Simulation summary

Cu<sub>7</sub>Al<sub>3</sub>(110) surface (C2/m), film thickness 7.1 Å by LDA (remark: doubtful: it includes the strain energy of another functional's geometry) -> surface energy σ 1.90 J/m²
RhAsP (P2<sub>1</sub>/c) by HSEsol -> calculated direct gap E<sub>g</sub>,dir 0.988 eV
Zr2SeS3 (Pm) by optB88-vdW -> calculated energy band gap 0.68 eV
In2VO5 (Cmcm) by MACE-MPA-0 (machine-learned potential) (remark: without LO-TO splitting) -> top zone-centre optical mode 702 cm^-1
Zr<sub>2</sub>Pd<sub>9</sub>Al (P4/mmm), point defect Sc<sub>Zr</sub>, 1 out of 4 by mBEEF -> average DOS within approximately ±0.4 eV of the Fermi level 0.463 states/eV per atom
CsBeCl<sub>3</sub> (C2/m), point defect Se<sub>Cl</sub> (3-fold site), 1 out of 18 by GGA-PBEsol -> ΔE<sub>sub</sub> 2.89 eV
Au<sub>3</sub>Ag<sub>8</sub> (C2/m) by SevenNet-l3i5 (machine-learned potential) (remark: without LO-TO splitting) -> top zone-centre optical mode 147 cm^-1
BaIn4Sb2 (C2/m), (010) surface, 5.1 Å film by HSE06 (remark: doubtful) -> E<sub>vac</sub> − E<sub>F</sub> 3.82 eV
LaYTl<sub>2</sub>S<sub>4</sub> (P2/m), point defect Tl<sub>La</sub><sup>×</sup>, 32-atom supercell, referenced to the pure elements by HSE06 (remark: doubtful: it includes the strain energy of another functional's geometry) -> formation energy E<sub>f</sub> 6.22 eV
Ca<sub>4</sub>Ir (Pm-3m), point defect Au<sub>Ir</sub>, 1 out of 8 by PET-OMat-S (machine-learned potential) -> ΔE<sub>sub</sub> -1.07 eV
Al2PAs (R-3m) by PET-OMAD-S (machine-learned potential) -> average volume per atom 16.9 Å³ per atom
VF<sub>3</sub> (Pm-3m), point defect Vac<sub>V</sub><sup>×</sup>, fluorine-rich, 32 atoms/cell by r²SCAN (remark: doubtful) -> formation energy E<sub>f</sub> -7.24 eV
In<sub>4</sub>Al<sub>3</sub>Sb<sub>7</sub> (Cm), point defect O<sub>i</sub><sup>×</sup>, 42-atom supercell, referenced to the pure elements by SevenNet-0+D3(BJ) (machine-learned potential) -> formation energy E<sub>f</sub> -2.64 eV
Rb2K2CdP2 (R-3m), (11-20) surface, 8.7 Å film by r2SCAN+D3(BJ) -> electron affinity (EA) 2.15 eV
Cs3IrF6 (C2/m), neutral F interstitial, 30-atom cell by r²SCAN -> calculated largest eigenvalue gap in the neighborhood of the Fermi level 2.627 eV, calculated E<sub>LUMO</sub> − E<sub>HOMO</sub> 0.000 eV
In<sub>2</sub>AlPAs<sub>2</sub> (P-3m1), point defect V<sub>As</sub><sup>×</sup>, 24-atom supercell, referenced to the pure elements by GGA-PBEsol -> formation energy E<sub>f</sub> 0.57 eV
Ir<sub>2</sub>RhAl<sub>3</sub> (P4/mmm), point defect V<sub>Rh</sub><sup>×</sup>, supercell size: 24 atoms by PBEsol+DMFT -> largest persistent d-electron local moment in the paramagnet 0.061 Bohr magnetons, maximum short-time (τ = 0) d-shell moment 1.120 Bohr magnetons
HfTi<sub>5</sub>Te<sub>18</sub> (P1) by r2SCAN+D3(BJ) -> ΔH<sub>f</sub> -0.60 eV atom⁻¹
InSiTe<sub>3</sub> (P-31m), point defect Pt<sub>Te</sub>, 1 out of 18 by HSE06 -> calculated largest eigenvalue gap in the neighborhood of the Fermi level 0.906 eV, calculated E<sub>LUMO</sub> − E<sub>HOMO</sub> 0.906 eV
SrAuP(100) surface (I-4m2), film thickness 8.6 Å by MACE-MPA-0 (machine-learned potential) -> surface energy σ 0.74 J/m²
BaCu2Si (P63/mmc), (10-10) surface, 10.7 Å film by optB88-vdW -> average DOS within approximately ±0.2 eV of the Fermi level 0.413 states/eV per atom
La<sub>2</sub>ScRh<sub>4</sub>P<sub>3</sub> (P-4m2), point defect Sc<sub>Rh</sub><sup>×</sup> (site 1 of 3), 30-atom supercell, referenced to the pure elements by r2SCAN+D3(BJ) -> formation energy E<sub>f</sub> 0.00 eV
NbMo4, (010) film, about 9 Å thick ({110} on the underlying cubic axes), with W for the outermost Mo by r²SCAN -> average DOS within approximately ±0.2 eV of the Fermi level 0.730 states/eV per atom
MgHgO2 (R-3m), In substituting for Mg, 1 in 13 by r²SCAN -> a-axis length 3.204 Å, lattice constant c 18.14 Å, mean distance between the dopant and its 6 nearest neighbours 2.172 Å, change in average atomic volume 0.808 %